Simulation summary

* BaCaBiBr(10-11) surface (space group R-3m), 13.5 Å film: PET-MAD-S 1.6 (machine-learned potential) surface energy 0.52 J/m²